Simulation summary

Ge2Si6Ta3Ti (C2) by r²SCAN → energy of mixing ΔE_mix (reference states: Ti2GeSi3 and Ta2GeSi3, both in space group C2) -5.310 meV/atom